Compound	Case	Theory	Remark	Result
polar α-In2Se3-type monolayer Ga2Se3 covered with a monolayer of HfSe2	1×1 on 1×1 supercell, polar layer strained to match, on reversing its polarization from pointing away from HfSe2 to pointing toward it	r2SCAN+rVV10	not checked against measurements; rough, as the gap is nearly or fully closed	change in the electrostatic potential step (vacuum above minus below) 2.538 V
monolayer H-WTe2 on a polar monolayer of CuInP2S6	√3×√3 on 1×1 cells, rotated by 30°, the polar layer strained to fit, as the polar layer's dipole switches from away from H-WTe2 to toward it	optB86b-vdW	not checked against measurements	change in the electrostatic potential step (vacuum above minus below) 0.874 V; change in the valence band offset (H-WTe2's edge minus the polar layer's) -0.376 eV; change in the conduction band offset (H-WTe2's edge minus the polar layer's) -0.511 eV; change in the mean electrostatic potential at H-WTe2's atoms relative to the polar layer's 0.463 V
monolayer WSe2 on a polar monolayer of α-In2Se3-type In2S3	2×2 on √3×√3 cells, rotated by 30°, the polar layer strained to fit, as the polar layer's dipole switches from away from WSe2 to toward it	r2SCAN+rVV10	not checked against measurements; rough, as the gap is nearly or fully closed	change in the electrostatic potential step (vacuum above minus below) 3.067 V